According to r2SCAN ΔSCF on HSE06 geometries, a Si atom (bonded to 1 H at 1.48 Å, 1 O at 1.75 Å and 2 Si at 2.29 to 2.33 Å; bonded to the added H; 1.8 Å into the Si from the interface) at a regular Si-Si bond with added H (charge +1; 1.1 Å into the Si from the interface) in a stack of SiO2-covered Si(001) (model #3) (remark: atoms' shifts narrowly missed their lab check; one small model of the interface; the named bond stays whole, and another breaks; the frozen core made Si's shifts 12% too large in test molecules) has a core-level Si 2p binding-energy shift (relative to the mean line inside the Si without the defect) of 1.40 eV. According to HSE06 ΔSCF on r2SCAN geometries, Zr_Si in diamond cubic Si (charge 0, atom: Si with 4 Si at 2.36 to 2.38 Å, 3.7 Å from the defect) (remark: such values missed their lab check; one k-point can split like atoms by about 0.3 eV; the frozen core may make Si's shifts 10 to 20% too large) has a core-level Si 2p binding-energy shift (relative to the perfect crystal) of 0.17 eV. According to PBEsol ΔSCF on HSE06 geometries, a Si atom (bonded to 1 H at 1.70 Å and 3 C at 1.80 to 1.83 Å; bonded to the added H; 6.1 Å into the 4H-SiC from the interface at the Si face (0001) of 4H-SiC) at interstitial H (charge +1; 4.5 Å into the 4H-SiC from the interface at the Si face (0001) of 4H-SiC) in a stack of SiO2/4H-SiC stack with (0001) and (000-1) interfaces (remark: atoms' shifts narrowly missed their lab check; one small model of the interface; the frozen core made Si's shifts 12% too large in test molecules) has a core-level Si 2p binding-energy shift (relative to the mean line inside the 4H-SiC without the defect) of 1.09 eV, an initial-state part of the Si 2p shift (relative to the mean line inside the 4H-SiC without the defect) of 1.22 eV and a final-state (screening) part of the Si 2p shift (relative to the mean line inside the 4H-SiC without the defect) of -0.13 eV.